{"formula": "WMo3O12", "sg": "Cm", "xc": "rev-vdW-DF2", "remark": "without LO-TO splitting", "ω_max(Γ) [cm^-1]": 1008}
{"formula": "AsCdGeP", "sg": "R3m", "xc": "PBEsol", "remark": "without LO-TO splitting", "ω_max(Γ) [cm^-1]": 303}
{"formula": "SnGeSTe", "sg": "Cm", "xc": "PBE", "remark": "without LO-TO splitting", "ω_max(Γ) [cm^-1]": 194}
{"formula": "Al3Cu2Ni2", "sg": "C2/m", "xc": "EAM (force field)", "remark": "without LO-TO splitting", "ω_max(Γ) [cm^-1]": 287}
{"formula": "Co3MgO4", "sg": "C2/m", "xc": "PET-OMat-S (machine-learned potential)", "remark": "not the ground state; without LO-TO splitting", "ω_max(Γ) [cm^-1]": 515}
{"formula": "Li2NbO6Ta", "sg": "Amm2", "xc": "MACE-MPA-0 (machine-learned potential)", "remark": "without LO-TO splitting", "ω_max(Γ) [cm^-1]": 821}
{"formula": "AlCoRhTi", "sg": "P4mm", "xc": "PBEsol", "remark": "without LO-TO splitting", "ω_max(Γ) [cm^-1]": 400}
{"formula": "Ba2LaO6Sb", "sg": "C2/m", "xc": "PBE+D3(BJ)", "remark": "without LO-TO splitting", "ω_max(Γ) [cm^-1]": 680}
{"formula": "ordered RuGe0.5Si0.5", "sg": "P2_1", "xc": "PET-MAD-S 1.6 (machine-learned potential)", "remark": "without LO-TO splitting", "ω_max(Γ) [cm^-1]": 397}
{"formula": "Co9NbTa2", "sg": "P-3m1", "xc": "PET-OMat-S (machine-learned potential)", "remark": "without LO-TO splitting", "ω_max(Γ) [cm^-1]": 258}
{"formula": "ordered TaW0.5Mo1.5", "sg": "Amm2", "xc": "PET-MAD-S 1.6 (machine-learned potential)", "remark": "without LO-TO splitting", "ω_max(Γ) [cm^-1]": 217}
{"formula": "CdHgS4Zn2", "sg": "P3m1", "xc": "PET-OMat-S (machine-learned potential)", "remark": "without LO-TO splitting", "ω_max(Γ) [cm^-1]": 319}